Simulation summary

- Ca2Ni4ZnSn3 (space group P-4m2): DFT (r2SCAN) g(E_F) 0.59 per eV per atom
- monoclinic AgMnTe₂ (silver manganese telluride) (space group P2₁/m, #11): r²SCAN+rVV10 Te 5p electron count per atom (filled states) 4.7, centre of gravity of the occupied Te 5p states with respect to the Fermi energy -2.95 eV
- hexagonal Ca₅Sb₃ (calcium antimonide) (space group P6₃/mcm, #193): r²SCAN+rVV10 calculated fundamental gap including spin–orbit effects 0.00 eV
- Sc6PtSb2 (space group P-62m): DFT (r2SCAN) (remark: metallic, and in good metals electrons carry most of the heat) Pugh's ductility index (B/G) 1.86, compressional wave velocity 4.94 km/s, speed of sound (transverse waves) 2.77 km/s, average sound speed v_avg 3.08 km/s, Debye temperature (Θ_D) 324 K, minimum lattice thermal conductivity 0.73 W/(m K)
- rhombohedral intermetallic Sc₄CuZn₂Al (space group R-3m, #166): DFT (r2SCAN) volume-normalized absorption cross section of a small nanosphere in water (400–700 nm) 17 μm²/μm³, volume-normalized absorption cross section of a small nanosphere in water (700–1350 nm) 7.1 μm²/μm³
- cubic Fe₆Zn₂B (iron zinc boride) (space group Fm-3m, #225): DFT (r2SCAN) Fe local moment 2.48 μ_B, Zn local moment -0.11 μ_B, B local moment -0.26 μ_B
- monoclinic tantalum diantimonide (space group C2/m, #12): DFT (r2SCAN) interband imaginary permittivity ε″ at 3 eV 22, interband imaginary permittivity ε″ at 5 eV 16
- monoclinic Sc₆SiP₂Se₃ (space group C2/m, #12): DFT (r2SCAN) interband imaginary permittivity ε″ at 3 eV 8.4, interband imaginary permittivity ε″ at 5 eV 8.9
- tetragonal intermetallic La₂MgRh₄Bi₃ (space group P-4m2, #115): DFT (r2SCAN) CIELAB lightness L* 76, colour parameter a* 0.00, colour coordinate b* 2, C* 2
- orthorhombic Zn₂BeO₃ (zinc beryllium oxide) (space group Imm2, #44): r²SCAN+SOC valence-band spin splitting 0.00 meV, spin-splitting energy ΔE (CB) 0.00 meV
- triclinic KPuO₆As (space group P-1, #2): DFT (r2SCAN) volume 18 A^3/atom
- SrCeV2O8 (space group I-4m2): DFT (r2SCAN) second-order elastic constant C11 197 GPa, second-order elastic constant C12 42.1 GPa, second-order elastic constant C13 67.8 GPa, second-order elastic constant C33 300 GPa, second-order elastic constant C44 35.7 GPa, second-order elastic constant C66 8.6 GPa
- Ta2MnRu3 (space group P4/mmm): DFT (r2SCAN) shear elastic modulus 105 GPa, elastic modulus (E) 271 GPa, Poisson's ratio ν 0.29, volumetric mass density 13.1 g/cm^3, bulk modulus (K) 212 GPa, A^U 0.14
- tetragonal Zr₂WSi₂ (zirconium tungsten silicide) (space group P4/mbm, #127): DFT (r2SCAN) average atomic basin volume of zirconium from Bader analysis 13.6 Å3, average atomic basin volume of tungsten from Bader analysis 21.4 Å3, average atomic basin volume of silicon from Bader analysis 18.2 Å3
- tetragonal Sr₅Ag₂O₈ (strontium silver oxide) (space group I4/mmm, #139): DFT (r2SCAN) shear elastic modulus 39.9 GPa, elastic modulus (E) 106 GPa, Poisson's ratio ν 0.32, volumetric mass density 5.78 g/cm^3, bulk modulus (K) 98.5 GPa, A^U 2.9
- hexagonal InNb₄C₂Sb (space group P-6m2, #187): DFT (r2SCAN) average atomic basin volume of niobium from Bader analysis 13.9 Å3, average atomic basin volume of indium from Bader analysis 24.1 Å3, average atomic basin volume of carbon from Bader analysis 11.8 Å3, average atomic basin volume of antimony from Bader analysis 23.8 Å3